Computed values

Within HSE06, a pair made of Mn at the Ga position and Al at the Ga position in alpha-GaN (charge 0, spin 2, about Cs symmetry, nucleus: Ga with 4 N at 1.94 to 1.97 Å, 3.15 Å from the atom with the most spin, mean of 2 alike) is found to have a quadrupole coupling eQVzz/h of ⁶⁹Ga of 5.09 MHz, a field-gradient asymmetry η of 0.24, a net spin on the atom (in its Voronoi cell) of 0.004 electrons, a net s spin on the atom (in its PAW sphere) of 0.002 electrons and a net p spin on the atom (in its PAW sphere) of 0.002 electrons.

polar orthorhombic (Pca21) Hf0.5Zr0.5O2 with Sr on 3.12% of the cation sites and compensating vacancies on 1.56% of the O sites ((111) film at 0% biaxial strain, one quasi-random Zr16Hf15SrO63 cell, uniform polarization reversal with oxygen crossing the cation planes, through Pbcm) was studied in r2SCAN+rVV10 (remark: this method missed its lab check; real films switch at far lower fields), where its intrinsic coercive field from the path's steepest slope (forward) equals 17.7 MV/cm and its intrinsic coercive field from the path's steepest slope (backward) equals 16.5 MV/cm.

Within DD-PBE0, Cl interstitial defect in a low-density amorphous InGaZnO4 network (4.75 g cm⁻³) (remark: a learned potential made the glass; not checked against measurements; a lower hop is often missed; one hop doesn't show how mobile it is) is found to have a standard deviation over sites of the lowest single-hop barrier (charge -1, Cl moves to another place) of 0.50 eV.

Within r2SCAN molecular dynamics, the recoil ejection of SiCl from the surface of initially bare Si(100), with buckled dimers (p(2×2)), then modified (added HCl: 1.7 per nm²) (kick along the outward normal to the group SiCl as a whole, which has 3 Si-Si bonds to the surface and whose Si lies 1.94 Å below the highest atom, 1.18 nm² cell at 0 K, one trajectory after a recoil of 9.443 eV) is found to have a rise of the SiCl (at 9.75 fs) of 0.51 Å, a rise of the SiCl (at 20.26 fs) of 1.01 Å, a rise of the SiCl (at 33.87 fs) of 1.55 Å, a rise of the SiCl (at 49.2 fs) of 2.03 Å, a rise of the SiCl (at 66.8 fs) of 2.50 Å and a rise of the SiCl (at 91 fs) of 3.00 Å.

Y at the Ge position in rutile GeO2 (net spin 1 μB at charge 0 and 0 μB at charge -1) was studied in HISS (remark: this method missed its lab check), where its transition level above valence band (0/-1) equals 0.92 eV and its transition level below conduction band (0/-1) equals 4.12 eV.

The C interstitial in rhombohedral AlLaO3 (with the pure elements as reservoirs) was studied in HSE06 (remark: a lower state may be missing; not checked against measurements), where its formation energy with Fermi level in mid gap equals 6.63 eV, its most stable charge with Fermi level in mid gap equals 2 e, its formation energy with Fermi level at valence band top (charge +4) equals -4.08 eV, its formation energy with Fermi level at valence band top (charge +2) equals 1.15 eV, its formation energy with Fermi level at valence band top (charge 0) equals 7.49 eV and its formation energy with Fermi level at valence band top (charge -1) equals 11.15 eV.

EtOH adsorbed on a free monolayer of MoSe2 (coverage 0.66 per nm², intact) was studied in r2SCAN+rVV10, where its shortest nonbonded distance from adsorbate O to surface Se equals 3.35 Å.

Within harmonic transition-state theory on rev-vdW-DF2, the reaction MoCp2Cl2* + Si(CH3)3* → MoCp2Cl* + SiCl(CH3)3* on Mo(110) (remark: this method missed its lab check on barriers; an adsorbate's ring lies on the surface, and has nearly left its metal; the barrier may be far too high, as the path may not begin at the reactant's lowest pose) is found to have a log10 of the backward rate constant in s⁻¹ (300 °C, per site at unit coverages) of -27.4.

A free-standing 1.19 nm thick (110) film of ScAl [Pm-3m] (5 atomic layers, 300 K, current along [1-10]) was studied in RPBE on rescaled r2SCAN geometries (remark: not checked against measurements), where its ballistic conductance per width (Fermi level shifted by -0.2 eV) equals 4.51 G₀/nm, its ballistic conductance per width (Fermi level shifted by -0.1 eV) equals 4.96 G₀/nm, its ballistic conductance per width (Fermi level shifted by +0.1 eV) equals 6.33 G₀/nm and its ballistic conductance per width (Fermi level shifted by +0.2 eV) equals 7.08 G₀/nm.

Within r2SCAN-D4/SMD//B3LYP-D4, the aqueous cleavage of the Sn-N bond of Sn(OH)3-NHSn(OH)3 (a cluster model of the oxidised surface of a nitride of Sn) by F⁻ (3 further explicit waters, etchant at 1 mol/L, a path on which the metal first binds the new group) (remark: this method missed its lab check; the metal has fewer neighbors than in many solids, so may react far more easily than its film; the metal may hold too few waters; ωB97M-V's barriers on metals are below measured ones; forms with a further bridge, which can be much lower, were left out) is found to have a Gibbs energy barrier at 25 °C (largest rise from the reactants or any minimum reached first) of 68.7 kJ/mol and a log10 of the Eyring rate per bond in s⁻¹ (25 °C, 1 mol/L of etchant) of 0.8.

The band of the bend of OH bonded to Hf (one mode per cell) at the reacting site before the step Hf-O-H* + SiMe3(NMe2) → Hf-O-SiMe3* + HNMe2 (earlier: HfCl4 binds at O-H and loses Cl as HCl, then H2O replaces the grafted group's Cl with OH, releasing HCl (three times)) on α-cristobalite SiO2(101) slab bearing 4.9 single silanols (≡Si-OH) per square nanometer of surface (1.6 nm² cell) was studied in rev-vdW-DF2 (remark: not checked against measurements; less sure, as it couples to atoms that were held), where its infrared intensity (per cell, field normal to the surface) equals 10 km/mol.

Within DD-r2SCAN + one-dimensional multiphonon theory with HSE06 coupling, a pair made of C at the Si position and B at the Si position in beta-Si3N4 (net spin 2 μB at charge +1 and 1 μB at charge 0, in a metastable form at charge 0) (remark: from an extrapolated curve; such values missed their lab check badly, and real capture can be far faster) is found to have a direct multiphonon capture cross-section at 300 K (hole capture at charge 0) of 5.9e-15 cm².

Within r2SCAN, an O atom (bonded to 4 Zn; 2.66 Å from the defect) at interstitial H (charge -1; as H on metal; nearest metals Zn at 1.7 Å, Ga at 1.7 Å, Zn at 2.5 Å, Zn at 2.9 Å and Zn at 3.1 Å) in amorphous In-Ga-Zn oxide (In:Ga:Zn = 1:3:6) (remark: not checked against measurements; a learned potential made the glass; usually not the lowest form at this charge; without the cell's charged background, about 0.2 eV higher per unit of positive charge; with the core hole its sign may differ) is found to have an initial-state O 1s binding-energy shift (relative to its element's mean in the defect-free film) of -0.12 eV and an initial-state O 1s binding-energy shift (relative to the same atom without the defect) of -0.12 eV.

Within binary-encounter-Bethe (BEB) theory on G0W0 levels//ωB97X-D3(BJ), gaseous Al(CH2tBu)Cl2 (name: dichloro(neopentyl)aluminium) (remark: this method missed its lab check) is found to have a peak total electron-impact ionization cross section of 23.9 Å².

An N atom (in C9H17N2Zr; bonded to 2 C and Zr, and to Hf of the surface) of the adsorbed product of the step O-H* + ZrCp(NMe2)3 → O-Zr(C5H5)(NMe2)2* + HNMe2 on OH-terminated amorphous HfO2 (6.7 OH nm⁻²) (coverage 0.84 per nm²) was studied in HSE06 ΔSCF on r2SCAN+rVV10 geometries (remark: not checked against measurements; one small patch, and a learned potential made the glass; the product may have lower forms), where its core-level N 1s binding-energy shift (relative to N bonded to 2 C and Zr in gaseous ZrCp(NMe2)3, a mean over 3 such atoms) equals -0.42 eV.

Within HSE06, Mg at the Sn position in rutile SnO2 [P42/mnm] (net spin 2 μB at charge 0 and 1 μB at charge -1) (remark: such energies were too low in their lab check) is found to have a vertical emission energy if radiative (electron capture at charge 0) of 0.65 eV, a vertical photoionization energy (electron release from charge -1) of 2.83 eV and a vertical photoionization energy (hole release from charge 0) of 2.21 eV.

Within optB88-vdW//rev-vdW-DF2, the formation of 2 H* from surface-bound H2 on the (0001) facet of Ru with C2H5 already adsorbed at an areal density of 5.9 nm⁻² (1.02 nm² cell) (remark: the same calculation in rev-vdW-DF2 missed its lab check on clean surfaces' barriers; no saddle, as the path falls straight to the products) is found to have an energy of the proposed path's top above the separately adsorbed products of 0.93 eV.

layered hexagonal (held flat) AlN with In on 16.7% of the cation sites and Y on 16.7% of the cation sites (stress-free, one quasi-random Al32In8Y8N48 cell) was studied in r2SCAN (remark: not checked against measurements), where its lattice constant a equals 3.477 Å and its lattice constant c equals 4.518 Å.

cobalt diffusion in the Rh lattice was studied in PBEsol (remark: the same calculation in r2SCAN missed its lab check), where its activation energy including any defect formation equals 3.79 eV.

Si–Si bond rupture on H₂O attack in aqueous medium (silicon represented by the cluster Si(SiH3)F2–SiH3) (no further explicit waters, etchant at 1 mol/L, direct path with no adduct) was studied in r2SCAN-D4/SMD//B3LYP-D4 (remark: this method missed its lab check), where its Gibbs energy barrier at 25 °C (largest rise from the reactants or any minimum reached first) equals 132.1 kJ/mol and its log10 of the Eyring rate per bond in s⁻¹ (25 °C, in pure water) equals -10.3.

antipolar orthorhombic Pbca Hf0.5Zr0.5O2 with cation fractions of 6.25% aluminum and 6.25% tantalum (clamped to the polar phase's (001) plane at -2% biaxial strain, in its own lowest orientation, one quasi-random Hf14Zr14Al2Ta2O64 cell) was studied in PBEsol (remark: not checked against measurements), where its shortest edge of the pseudocubic cell equals 4.896 Å, its middle edge of the pseudocubic cell equals 5.138 Å and its longest edge of the pseudocubic cell equals 5.202 Å.

aqueous-phase [Pt(NO3)(OH)3(H2O)2] (octahedral, singlet, ligand bound by 1 O; ligand, in any protonation state: nitrate) was studied in ωB97M-V/SMD//B3LYP-D4 with no outer waters, where its HOMO energy equals -10.482 eV, its LUMO energy (may be a diffuse state) equals -0.008 eV, its continuum solvation energy equals -150.1 kJ/mol and its dipole moment equals 11.73 D.

Within r2SCAN+rVV10, the etch step *Ga + *AsH2 + HF(g) → *Ga-F + AsH3(g) (HF turning AsH2 into AsH3, with its F going to Ga; once the site has reacted with 2 HF) on (110) face of In0.5Ga0.5As with no preadsorbed species (1.46 nm² cell) (remark: the alloy is an ordered stand-in; the saddle covers only a later part of the step) is found to have a change in the cell's outward dipole (at the transition state, from the surface before the step) of 0.07 e Å.

Within PBEsol on r2SCAN geometries, Ga diffusion by exchange with a vacancy in TaSi2 [P6222] (on Si's site, paired with a vacancy of Si) (remark: not checked against measurements) is found to have a solute-vacancy binding energy (positive if they attract) of 0.01 eV.